First-principles data

transition-state theory on HSE06-D3(BJ)//r2SCAN+rVV10 gives the reaction Mo(NMe2)3* + H2 → MoH(NMe2)2* + HNMe2 on a-Al₂O₃ (7.2 OH/nm²) after the reaction O-H* + Mo(NMe2)4 → O-Mo(NMe2)3* + HNMe2 (supercell area 1.11 nm², p_gas = 10 Pa) (remark: not checked against measurements; a spin crossing wasn't calculated; a structure isn't fully relaxed; its electronic state is in doubt; one patch of a glass that a learned potential made; the path was followed in a higher electronic state; the precursor's own reaction is doubtful; the slab has a lower form) a Arrhenius activation energy of the reaction from the adsorbed state (250 °C) of 0.71 eV and a log10 of the rate constant of the reaction from the adsorbed state in s⁻¹ (250 °C) of 4.7. r2SCAN+rVV10 gives tetragonal (P42/nmc) ZrO2 with Zn on 3.12% of the cation sites and compensating vacancies on 1.56% of the O sites (clamped to the polar phase's (111) plane at +2% biaxial strain, in its own lowest orientation, one quasi-random Zr31ZnO63 cell) (remark: the tetragonal cell is distorted, and is tetragonal only on average) a mean Bader charge of Zn of 1.35 e, a mean Bader charge of Zr of 2.69 e and a mean Bader charge of O of -1.35 e.